Computed values

| crystal | case | theory | remark | result |
|---|---|---|---|---|
| bare W(110) | (diisopropylamino)silane adsorbed on a full inhibitor layer of aniline (bound by aniline → C6H6N* + ½ H2; 2.7 per nm²), less one molecule per cell,, 1.48 nm² cell, gas at 10 Pa | transition-state theory on r²SCAN+rVV10 | not checked against measurements; with estimated vibrations | log10 of the equilibrium fractional coverage by the intact molecule, ignoring reactions (250 °C) 0.0 |
| bare NiSi(010), in the setting Pnma, whose b is the shortest axis | reaction [C4H9S]* + Hf(NMe2)4 → NMe2* + [C4H9S]Hf(NMe2)3 (Hf(NMe2)4 = tetrakis(dimethylamido)hafnium) at a full inhibitor layer of butanethiol (bound by BuSH → C4H9S* + H*; 4.4 per nm²), 1.13 nm² cell, gas at 10 Pa | transition-state theory on optB88-vdW//r²SCAN+rVV10 | not checked against measurements; crowded by its periodic images; from a constrained structure, not a true saddle; the slab has a lower form; with estimated vibrations | log10 of the rate constant of the reaction from the adsorbed state in s⁻¹ (250 °C) -34.0 |
| amorphous SiO2 with 4.1 OH per nm² | reaction O-[C3H9Si]* + Co(iPr-amd)2 → O-Co(iPr-amd)* + [C3H9Si]iPr-amd (Co(iPr-amd)2 = bis(N,N'-diisopropylacetamidinato)cobalt) at a full inhibitor layer of (dimethylamino)trimethylsilane (bound by SiMe3(NMe2) + H* → SiC3H9* + C2H7N; 2.8 per nm²), 1.45 nm² cell, gas at 10 Pa | transition-state theory on HSE06-D3(BJ)//r²SCAN+rVV10 | not checked against measurements; a higher saddle may lie on the way; from a constrained structure, not a true saddle; one patch of a glass that a learned potential made; the slab has a lower form; with estimated vibrations | log10 of the rate constant of the reaction from the adsorbed state in s⁻¹ (250 °C) -21.8 |
| a-HfO₂ (6.7 OH/nm²) | reaction [C6H6N]* + Hf(NO3)4 → NO3* + [C6H6N]Hf(NO3)3 at a full inhibitor layer of aniline (bound by aniline + OH* → C6H6N* + H2O; 4.2 per nm²), 10 Pa gas pressure, 1.19 nm² cell | transition-state theory on rev-vdW-DF2//r²SCAN+rVV10 | not checked against measurements; from a constrained structure, not a true saddle; one patch of a glass that a learned potential made; the true top may be higher; with estimated vibrations | log10 of the rate constant of the reaction from the adsorbed state in s⁻¹ (250 °C) -6.0; log10 of the reverse rate constant in s⁻¹ (250 °C) -5.6; log10 of the reaction probability per collision (250 °C) -20.5 |
| amorphous Si3N4 with 4.3 NH2 and 4.3 NH per nm² | reaction N-H* + Hf(NMe2)4 → N-Hf(NMe2)3* + HNMe2 (Hf(NMe2)4 = tetrakis(dimethylamido)hafnium) at a full inhibitor layer of pinacolborane (bound by HBpin + H* → BC6H12O2* + H2; 1.7 per nm²), 1.16 nm² cell, gas at 10 Pa | transition-state theory on ωB97M-V//r²SCAN+rVV10 | not checked against measurements; its edge-sharing tetrahedra may be unusually reactive; one patch of a glass that a learned potential made; the slab has a lower form; with estimated vibrations | Arrhenius activation energy of the reaction from the adsorbed state (250 °C) 1.23 eV; log10 of the rate constant of the reaction from the adsorbed state in s⁻¹ (250 °C) -4.9; log10 of the reverse rate constant in s⁻¹ (250 °C) 10.1; log10 of the reaction probability per collision (250 °C) -15.6 |
| non-crystalline RuO₂ skin on Ru(0001) carrying 3.8 OH groups per nm² (native oxide of ruthenium, modelled) | reaction C3H9OSi* + H2 → C3H10OSi + H* at a full inhibitor layer of (dimethylamino)trimethylsilane (bound by SiMe3(NMe2) + H* → SiC3H9* + C2H7N; 2.5 per nm²), supercell area of 1.57 nm² | rev-vdW-DF2//r²SCAN+rVV10 | r2SCAN+rVV10 missed its lab check on layers' densities and losses; its electronic state is in doubt; one patch of a glass that a learned potential made | reaction energy (from the separated reactants to the adsorbed products) -0.62 eV; reaction energy (from the separated reactants to the separated products) 0.63 eV; desorption energy of the gaseous product 1.25 eV |
| clean Co(0001) surface | reaction Co(CO)3(NO) → O* + C3CoNO3*, 10 Pa gas pressure, 0.84 nm² cell | transition-state theory on r²SCAN+rVV10 | this method missed its lab check on sticking probabilities; with estimated vibrations | Arrhenius activation energy of the reaction from the adsorbed state (250 °C) 0.42 eV; log10 of the prefactor of the reaction from the adsorbed state in s⁻¹ (250 °C) 12.9; log10 of the rate constant of the reaction from the adsorbed state in s⁻¹ (250 °C) 8.8; log10 of the reverse rate constant in s⁻¹ (250 °C) -9.3; log10 of the reaction probability per collision (250 °C) 0.0 |
| a-Al₂O₃ (7.2 OH/nm²) | reaction O-H* + InMe3 → O-InMe2* + CH4 (InMe3 = trimethylindium) at a full inhibitor layer of aniline (bound by aniline + OH* → C6H6N* + H2O; 4.5 per nm²), less one molecule per cell,, supercell area of 1.11 nm² | r²SCAN+rVV10 | one patch of a glass that a learned potential made; the slab has a lower form | Bader charge of the reacting O atom at the transition state -1.50 e; Bader charge of the reacting H atom at the transition state 0.48 e; Bader charge of the reacting In atom at the transition state 1.44 e; Bader charge of the reacting C atom at the transition state -0.65 e |
| clean Cu(111) surface | HfCl4 adsorbed on a full inhibitor layer of thiophene (bound by thiophene → C4H3S* + ½ H2; 4.7 per nm²), less one molecule per cell,, supercell area of 1.48 nm² | rev-vdW-DF2//r²SCAN+rVV10 | not checked against measurements; the inhibitors move aside, over an unknown barrier | molecular adsorption energy (negative if bound) -0.30 eV |
| clean Ru(0001) surface | dicobalt hexacarbonyl tert-butylacetylene adsorbed on a full inhibitor layer of aniline (bound by aniline → C6H6N* + ½ H2; 1.9 per nm²), less one molecule per cell,, 10 Pa gas pressure, 1.57 nm² cell | transition-state theory on r²SCAN+rVV10 | not checked against measurements; with estimated vibrations | log10 of the equilibrium fractional coverage by the intact molecule, ignoring reactions (250 °C) 0.0 |
| pristine TiC(100) | reaction RuCp2 → Ru(C5H5)* + C5H5* (RuCp2 = bis(cyclopentadienyl)ruthenium), 10 Pa gas pressure, 1.21 nm² cell | transition-state theory on rev-vdW-DF2//r²SCAN+rVV10 | this method missed its lab check on sticking probabilities; a lower path may exist; a structure isn't fully relaxed; the path was followed in a higher electronic state; with estimated vibrations | log10 of the rate constant of the reaction from the adsorbed state in s⁻¹ (250 °C) -7.1 |
| pristine TiN(100) | reaction RuO4 → RuO3* + O* at a full inhibitor layer of iodoethane (bound by EtI → C2H5* + I*; 1.7 per nm²), less one molecule per cell,, 10 Pa gas pressure, 1.78 nm² cell | transition-state theory on rev-vdW-DF2//r²SCAN+rVV10 | not checked against measurements; from a constrained structure, not a true saddle; its electronic state is in doubt; no saddle was found; with estimated vibrations | log10 of the reaction probability per collision (250 °C) 0.0 |